Calculated properties

r2SCAN+U gives Ra$_3$Mo$_2$O$_9$ (space group P6$_3$/mmc, no. 194) (no spin) a mean atomic volume of 16.6 Å^3/atom.